Calculated properties

Compound & Theory & n-type SBH [eV] \\
\hline
CuZn(110) on Ta3N5(110) (pseudobrookite structure) & r²SCAN+rVV10 with HSE06 band edges & 0.43 \\